orthorhombic In2VBr4 (space group #55); r2SCAN+U+rVV10; ΔE_f: -0.92 eV/atom